Calculated properties

Crystal  Space group  Functional  Electron MFP at room temperature from r²SCAN [nm]
SrPt2AuB  P4mm  phonons alone in r2SCAN, at 300 K  37.8
Sc2HfTaRu4  P4/mmm  phonons alone in r2SCAN, at 300 K  39.1